First-principles data

Within optB86b-vdW, a bilayer of GaSe-type Ga2SeTe (Te-Ga-Ga-Se from the bottom) on SnSe2 in AbC CbbC stacking (sites lettered from the bottom, anions in capitals, strained to a common lattice) (remark: not checked against measurements; rough, as the gap is nearly or fully closed) is found to have an electrostatic potential step (vacuum above minus below) of 136.8 mV.

a bilayer of HfSSe (S-Hf-Se from the bottom) on ZrS2 midway between AbC AcB and AbC BaC stacking (sites lettered from the bottom, anions in capitals, strained to a common lattice) was studied in HSE06-D3(BJ) on r2SCAN+rVV10 geometries (remark: not checked against measurements), where its electrostatic potential step (vacuum above minus below) equals -26.6 mV.

Within optB86b-vdW, a bilayer of GaSe-type GaInTe2 (Te-Ga-In-Te from the bottom) in AbbA CaaC stacking (stacking sequence read from the bottom up, capital letters denote anions) (remark: not checked against measurements) is found to have an electrostatic potential step (vacuum above minus below) of -151.4 mV, an interlayer shear mode of rigid layers of 12.1 cm-1 and an interlayer breathing mode of rigid layers of 20.7 cm-1.